{"compound": "Hf3Al2", "space_group": "P42/mnm", "method": "r2SCAN meta-GGA", "mean phonon frequency ⟨ω⟩ for Hf atoms [1/cm]": 103, "mean phonon frequency ⟨ω⟩ for Al atoms [1/cm]": 295}
{"compound": "BaAg2GeTe3Se", "space_group": "P1", "method": "r2SCAN+rVV10", "average phonon frequency [1/cm]": 102, "Debye characteristic temperature from the first moment of the phonon spectrum [K]": 196, "largest gap in the vibrational density of states (VDOS) [1/cm]": 47, "vibrational zero-point energy [meV per atom]": 19.0, "specific heat at constant volume at 298 K [J g⁻¹ K⁻¹]": 0.219}
{"compound": "NiCoCr4S8", "space_group": "F-43m", "method": "r2SCAN meta-GGA", "mean phonon frequency ⟨ω⟩ for Ni atoms [1/cm]": 175, "mean phonon frequency ⟨ω⟩ for Co atoms [1/cm]": 188, "mean phonon frequency ⟨ω⟩ for Cr atoms [1/cm]": 232, "mean phonon frequency ⟨ω⟩ for S atoms [1/cm]": 274}
{"compound": "C4H6ClLiN2", "space_group": "Pca21", "method": "r2SCAN+rVV10", "mean phonon frequency ⟨ω⟩ for Li atoms [1/cm]": 383, "mean phonon frequency ⟨ω⟩ for C atoms [1/cm]": 738, "mean phonon frequency ⟨ω⟩ for N atoms [1/cm]": 525, "mean phonon frequency ⟨ω⟩ for H atoms [1/cm]": 1594, "mean phonon frequency ⟨ω⟩ for Cl atoms [1/cm]": 124}
{"compound": "SrCuP2O7", "space_group": "P21/c", "method": "r2SCAN meta-GGA", "mean phonon frequency ⟨ω⟩ for Sr atoms [1/cm]": 129, "mean phonon frequency ⟨ω⟩ for Cu atoms [1/cm]": 201, "mean phonon frequency ⟨ω⟩ for P atoms [1/cm]": 638, "mean phonon frequency ⟨ω⟩ for O atoms [1/cm]": 518}
{"compound": "MgTi2O4", "space_group": "I41/a", "method": "r2SCAN+U", "mean phonon frequency ⟨ω⟩ for Mg atoms [1/cm]": 334, "mean phonon frequency ⟨ω⟩ for Ti atoms [1/cm]": 287, "mean phonon frequency ⟨ω⟩ for O atoms [1/cm]": 443}
{"compound": "BeZnSn2As4", "space_group": "I-4", "method": "r2SCAN meta-GGA", "mean phonon frequency ⟨ω⟩ for Be atoms [1/cm]": 445, "mean phonon frequency ⟨ω⟩ for Zn atoms [1/cm]": 151, "mean phonon frequency ⟨ω⟩ for Sn atoms [1/cm]": 138, "mean phonon frequency ⟨ω⟩ for As atoms [1/cm]": 174}
{"compound": "vanadium(V) oxide", "space_group": "Pnma", "method": "r2SCAN+rVV10", "mean phonon frequency ⟨ω⟩ for V atoms [1/cm]": 393, "mean phonon frequency ⟨ω⟩ for O atoms [1/cm]": 430}
{"compound": "YCuAl", "space_group": "P-62m", "method": "r2SCAN meta-GGA", "mean phonon frequency ⟨ω⟩ for Y atoms [1/cm]": 135, "mean phonon frequency ⟨ω⟩ for Cu atoms [1/cm]": 138, "mean phonon frequency ⟨ω⟩ for Al atoms [1/cm]": 238}
{"compound": "In3AlP4", "space_group": "P-43m", "method": "r2SCAN meta-GGA", "mean phonon frequency ⟨ω⟩ for In atoms [1/cm]": 123, "mean phonon frequency ⟨ω⟩ for Al atoms [1/cm]": 295, "mean phonon frequency ⟨ω⟩ for P atoms [1/cm]": 294}
{"compound": "YCr2Si2", "space_group": "I4/mmm", "method": "r2SCAN meta-GGA", "mean phonon frequency ⟨ω⟩ for Y atoms [1/cm]": 150, "mean phonon frequency ⟨ω⟩ for Cr atoms [1/cm]": 210, "mean phonon frequency ⟨ω⟩ for Si atoms [1/cm]": 308}
{"compound": "SrLaAsTe", "space_group": "R3m", "method": "r2SCAN+rVV10", "mean phonon frequency ⟨ω⟩ for Sr atoms [1/cm]": 112, "mean phonon frequency ⟨ω⟩ for La atoms [1/cm]": 106, "mean phonon frequency ⟨ω⟩ for As atoms [1/cm]": 136, "mean phonon frequency ⟨ω⟩ for Te atoms [1/cm]": 95}
{"compound": "Ba3Mn2S7", "space_group": "I4/mmm", "method": "r2SCAN meta-GGA", "mean phonon frequency ⟨ω⟩ for Ba atoms [1/cm]": 79, "mean phonon frequency ⟨ω⟩ for Mn atoms [1/cm]": 164, "mean phonon frequency ⟨ω⟩ for S atoms [1/cm]": 173}
{"compound": "SrMoSiO5", "space_group": "C2/c", "method": "r2SCAN+U", "mean phonon frequency ⟨ω⟩ for Sr atoms [1/cm]": 135, "mean phonon frequency ⟨ω⟩ for Mo atoms [1/cm]": 249, "mean phonon frequency ⟨ω⟩ for Si atoms [1/cm]": 574, "mean phonon frequency ⟨ω⟩ for O atoms [1/cm]": 461}
{"compound": "lead fluoride sulfate", "space_group": "C2/c", "method": "r2SCAN meta-GGA", "mean phonon frequency ⟨ω⟩ for Pb atoms [1/cm]": 72, "mean phonon frequency ⟨ω⟩ for S atoms [1/cm]": 664, "mean phonon frequency ⟨ω⟩ for O atoms [1/cm]": 479, "mean phonon frequency ⟨ω⟩ for F atoms [1/cm]": 200}
{"compound": "ZnGa2Te2Se2", "space_group": "P1", "method": "r2SCAN+rVV10", "mean phonon frequency ⟨ω⟩ for Zn atoms [1/cm]": 141, "mean phonon frequency ⟨ω⟩ for Ga atoms [1/cm]": 170, "mean phonon frequency ⟨ω⟩ for Te atoms [1/cm]": 114, "mean phonon frequency ⟨ω⟩ for Se atoms [1/cm]": 149}
{"compound": "L10 MnIr", "space_group": "P4/mmm", "method": "r2SCAN meta-GGA", "mean phonon frequency ⟨ω⟩ for Mn atoms [1/cm]": 227, "mean phonon frequency ⟨ω⟩ for Ir atoms [1/cm]": 131}
{"compound": "Rb4MgCdPb2", "space_group": "C2/m", "method": "r2SCAN meta-GGA", "mean phonon frequency ⟨ω⟩ for Rb atoms [1/cm]": 55, "mean phonon frequency ⟨ω⟩ for Mg atoms [1/cm]": 167, "mean phonon frequency ⟨ω⟩ for Cd atoms [1/cm]": 74, "mean phonon frequency ⟨ω⟩ for Pb atoms [1/cm]": 56}
{"compound": "BiNi2BP2O10", "space_group": "P21/m", "method": "r2SCAN+U", "mean phonon frequency ⟨ω⟩ for Bi atoms [1/cm]": 106, "mean phonon frequency ⟨ω⟩ for Ni atoms [1/cm]": 203, "mean phonon frequency ⟨ω⟩ for B atoms [1/cm]": 824, "mean phonon frequency ⟨ω⟩ for P atoms [1/cm]": 650, "mean phonon frequency ⟨ω⟩ for O atoms [1/cm]": 530}
{"compound": "RbAlSe2", "space_group": "Fddd", "method": "r2SCAN+rVV10", "mean phonon frequency ⟨ω⟩ for Rb atoms [1/cm]": 60, "mean phonon frequency ⟨ω⟩ for Al atoms [1/cm]": 323, "mean phonon frequency ⟨ω⟩ for Se atoms [1/cm]": 129}
{"compound": "AgCr(PO4)2", "space_group": "P-1", "method": "r2SCAN+U", "average phonon frequency [1/cm]": 474, "Debye characteristic temperature from the first moment of the phonon spectrum [K]": 908, "largest gap in the vibrational density of states (VDOS) [1/cm]": 251, "vibrational zero-point energy [meV per atom]": 88.1, "specific heat at constant volume at 298 K [J g⁻¹ K⁻¹]": 0.567}
{"compound": "Cs2AgVS4", "space_group": "Fddd", "method": "r2SCAN+rVV10", "mean phonon frequency ⟨ω⟩ for Cs atoms [1/cm]": 56, "mean phonon frequency ⟨ω⟩ for Ag atoms [1/cm]": 86, "mean phonon frequency ⟨ω⟩ for V atoms [1/cm]": 311, "mean phonon frequency ⟨ω⟩ for S atoms [1/cm]": 228}
{"compound": "Ba2LaSbO6", "space_group": "C2/m", "method": "r2SCAN meta-GGA", "mean phonon frequency ⟨ω⟩ for Ba atoms [1/cm]": 91, "mean phonon frequency ⟨ω⟩ for La atoms [1/cm]": 154, "mean phonon frequency ⟨ω⟩ for Sb atoms [1/cm]": 243, "mean phonon frequency ⟨ω⟩ for O atoms [1/cm]": 364}
{"compound": "Mg2FeO4", "space_group": "Cmmm", "method": "r2SCAN+U", "mean phonon frequency ⟨ω⟩ for Mg atoms [1/cm]": 335, "mean phonon frequency ⟨ω⟩ for Fe atoms [1/cm]": 363, "mean phonon frequency ⟨ω⟩ for O atoms [1/cm]": 481}
{"compound": "Ti2ZnN", "space_group": "P63/mmc", "method": "r2SCAN meta-GGA", "mean phonon frequency ⟨ω⟩ for Ti atoms [1/cm]": 275, "mean phonon frequency ⟨ω⟩ for Zn atoms [1/cm]": 122, "mean phonon frequency ⟨ω⟩ for N atoms [1/cm]": 553}
{"compound": "W7Mo", "space_group": "R-3m", "method": "r2SCAN meta-GGA", "mean phonon frequency ⟨ω⟩ for W atoms [1/cm]": 161, "mean phonon frequency ⟨ω⟩ for Mo atoms [1/cm]": 217}
{"compound": "SnTeSe4", "space_group": "C2/m", "method": "r2SCAN+rVV10", "mean phonon frequency ⟨ω⟩ for Sn atoms [1/cm]": 123, "mean phonon frequency ⟨ω⟩ for Te atoms [1/cm]": 112, "mean phonon frequency ⟨ω⟩ for Se atoms [1/cm]": 128}
{"compound": "Sr2PtAlO6", "space_group": "P-1", "method": "r2SCAN meta-GGA", "mean phonon frequency ⟨ω⟩ for Sr atoms [1/cm]": 135, "mean phonon frequency ⟨ω⟩ for Pt atoms [1/cm]": 211, "mean phonon frequency ⟨ω⟩ for Al atoms [1/cm]": 356, "mean phonon frequency ⟨ω⟩ for O atoms [1/cm]": 407}
{"compound": "MnZrTe3", "space_group": "P21/m", "method": "r2SCAN+rVV10", "mean phonon frequency ⟨ω⟩ for Mn atoms [1/cm]": 126, "mean phonon frequency ⟨ω⟩ for Zr atoms [1/cm]": 154, "mean phonon frequency ⟨ω⟩ for Te atoms [1/cm]": 109}
{"compound": "KGeON", "space_group": "Pca21", "method": "r2SCAN meta-GGA", "mean phonon frequency ⟨ω⟩ for K atoms [1/cm]": 141, "mean phonon frequency ⟨ω⟩ for Ge atoms [1/cm]": 287, "mean phonon frequency ⟨ω⟩ for O atoms [1/cm]": 394, "mean phonon frequency ⟨ω⟩ for N atoms [1/cm]": 597}
{"compound": "Sr3AcMn2O8", "space_group": "Amm2", "method": "r2SCAN+U", "average phonon frequency [1/cm]": 284, "Debye characteristic temperature from the first moment of the phonon spectrum [K]": 544, "largest gap in the vibrational density of states (VDOS) [1/cm]": 0, "vibrational zero-point energy [meV per atom]": 52.7, "specific heat at constant volume at 298 K [J g⁻¹ K⁻¹]": 0.403}
{"compound": "CrGeSe3", "space_group": "R-3", "method": "r2SCAN+rVV10", "mean phonon frequency ⟨ω⟩ for Cr atoms [1/cm]": 217, "mean phonon frequency ⟨ω⟩ for Ge atoms [1/cm]": 209, "mean phonon frequency ⟨ω⟩ for Se atoms [1/cm]": 152}